Calculated properties

Crystal	Space group	Case	Functional	Average nearest-neighbor distance [Å]	z_max − z_min of the slab's atomic positions [Å]	Minimum nearest-neighbour distance [Å]
trigonal Pd₂AuSn₂ (112̄0) surface	P3m1, No. 156	8.9 Å film	PBEsol	2.679	6.987	2.572